DFT results

PET-OMAD-S (machine-learned potential) gives Al7NP6 (I-4m2) a shear modulus (Hill average) of 45.45 GPa, a Young's modulus (Hill average) of 117.0 GPa, an elastic constant C11 of 161.1 GPa, an elastic constant C12 of 49.36 GPa, an elastic constant C13 of 72.11 GPa and an elastic constant C33 of 117.7 GPa.
DFT-PBEsol gives ZnO (I4cm) (under biaxial strain of -3% in the (110) plane) an energy relative to the unstrained cell of 18.69 meV/atom and a mean in-plane stress, positive in tension of -6.947 GPa.
DFT-PBEsol predicts that CaMnSn (P4/nmm) (lattice fixed to that of CaRhSn) has a magnetic moment of 1.17 μB per atom.
r2SCAN+rVV10 gives Co2NiSi3P6 (C2) a density of states within about 0.4 eV of the Fermi level of 0.456 states/eV per atom.
rVV10 predicts that AsSeI (P2_1/m) (remark: without LO-TO splitting) has a highest zone-center phonon of 225 cm⁻¹.
HSE06+BSE predicts that B1 BaO (biaxially strained by +2.4% in the (001) plane, cell otherwise fixed) has a refractive index at 589 nm with excitons of 2.165. When unstrained BaO (Fm-3m) is measured, the refractive index is 1.98 (at 589 nm, made by fusion).
DFT-HSE06 gives Cd3Be2SSe4 (R3m) a formation energy of -0.73 eV per atom.
PET-OMAD-S (machine-learned potential) gives Ca2PBr (R-3m) (lattice fixed to that of Ca2PI) a bulk modulus of 25 GPa.
DFT-r2SCAN gives KRbCaZn2Se4 (Cm) a mean distance from the Ca site to its 10 nearest neighbours of 3.176 Å.
WC predicts that Ba2AlAu (P3m1) has a density of states within about 0.2 eV of the Fermi level of 0.987 states/eV per atom and a mean Fermi velocity of 2.841 10⁵ m/s.
DFT-r2SCAN gives Ag2SnSe3 (Imm2) (remark: without LO-TO splitting) a highest zone-center phonon of 243 cm⁻¹.
PBEsol0+SOC gives Cd2Hg2Zn3Te7 (R3m) a calculated smallest direct gap of 1.328 eV.